First-principles data

[SevenNet-0 (machine-learned potential)] RuNb11 (Immm, no. 71): average volume per atom = 18 A^3/atom
[r²SCAN] Zn3In (I4/mmm): average volume per atom = 17 A^3/atom
[r²SCAN+D3(BJ)] RbK2AgO2 (I4/mmm): average volume per atom = 23 A^3/atom
[r²SCAN+D3(BJ)] Ta2CaO6 (Imm2, no. 44): calculated Eg = 3.0 eV [measured: Ta2CaO6 (phase not stated): band gap 4.0 eV]
[r²SCAN+D3(BJ)] AlLu3C2F4 (Cm, no. 8) (remark: doubtful: it includes the strain energy of another functional's geometry): ΔHf = -2.5 eV per atom
[GGA-PBEsol] ordered In0.25Ga0.25Al0.5P0.5Sb0.5 (P2, no. 3), ε_biax = +2.4% in the (001) plane: total energy per atom referenced to zero strain = 8.003 meV/atom, average in-plane normal stress (+ tensile, − compressive) = 2.036 GPa
[GGA-PBEsol] Ga2GeTe (I-42d) (remark: doubtful: the gap is so narrow that the bands may be inverted): electron band mass = 0.02 m₀
[PET-MAD-S 1.6 (machine-learned potential)] In2GeTe (I-42d, no. 122) (remark: without LO-TO splitting): maximum zone-center phonon frequency (no LO-TO splitting) = 242 cm⁻¹
[PET-OMat-S (machine-learned potential)] ordered Hf3Mo0.5W0.5Co2 (I4/mmm, no. 139) (remark: without LO-TO splitting): maximum zone-center phonon frequency (no LO-TO splitting) = 202 cm⁻¹
[r²SCAN] YIn4P5 (I-4m2) (remark: doubtful: two programs disagree under PBEsol): ΔHf = -0.5 eV per atom
[r²SCAN] ZnMg3Cd2S6 (P1, no. 1): directional harmonic mean hole mass ⟨1/mh*⟩⁻¹ = 0.633 m₀, G_VRH = 21.31 GPa, aggregate Young's modulus Y (VRH) = 57.40 GPa, Poisson's ratio from the Hill-averaged bulk and shear moduli = 0.347, longitudinal sound velocity vl (polycrystalline) = 5.211 km/s
[r²SCAN+D3(BJ)] GaAgSSe (R3m, no. 160): ΔHf = -0.1 eV per atom
[r²SCAN+D3(BJ)-ATM] R-Nb2O5 (C2/m, no. 12): low-frequency dielectric constant = 22 [measured: Nb2O5 (amorphous): static permittivity 41.4 (ac value)]
[GGA-PBEsol] MgPbSSe (C2/m, no. 12): average volume per atom = 23 A^3/atom
[r²SCAN] Hf3TiCN3 (Pm-3m) (remark: without LO-TO splitting): maximum zone-center phonon frequency (no LO-TO splitting) = 611 cm⁻¹
[HSE] SnPt2Co (P4/mmm, no. 123) (remark: not the ground state): average volume per atom = 16 A^3/atom
[MACE-MPA-0 (machine-learned potential)] AgY2C (R-3m, no. 166): lowest Γ-point phonon frequency excluding acoustic modes (imaginary reported as negative) = 66.69 cm⁻¹
[GGA-PBEsol] Li2CdGeSe2Te2 (Fmm2): lowest Γ-point phonon frequency excluding acoustic modes (imaginary reported as negative) = 37.58 cm⁻¹
[HSE] SrScAgSe3 (Cmcm): calculated Eg = 1.8 eV
[SCAN] K6O2S (P-31m), at 6 GPa: average volume per atom = 23 A^3/atom
[HSE] Ga2Fe2Rh3Co (Fmmm, no. 69): bulk modulus = 194 GPa
[PET-OMat-S (machine-learned potential)] BaCdS2 (R-3m): bulk modulus = 25 GPa
[r²SCAN+rVV10] In6N5P (P31m, no. 157): ΔHf = -0.1 eV per atom
[M06-SX] α-GaN, applied [0001]–[1-100] shear of +1.5%: calculated Eg = 3.6 eV [measured: unstrained GaN (wurtzite, P63mc): band gap 3.4 eV (at Γ)]